{"formula": "dried amorphous SiO2, with strained, exposed Si and 1.4 free OH per nm²", "case": "O atom (bonded to H and S; donating an H bond to O) of intact adsorbed MeSO3H, coverage 0.69 per nm²", "xc": "r2SCAN ΔSCF on r2SCAN+rVV10 geometries", "remark": "its lab check passed, but had no case like this; one small patch, and a learned potential made the glass; the surface is metastable, as it has a lower form; at best metastable, as a reacted form is lower", "binding energy E_b of the oxygen 1s level with respect to the vacuum level of the surface without adsorbates (calibrated to one measured line) [eV]": 540.39, "XPS chemical shift of O 1s from the substrate component [eV]": 2.22, "ΔBE_initial(O 1s) vs. substrate peak [eV]": 2.10, "final-state component of the O 1s CLS (referenced to the substrate line) [eV]": 0.12}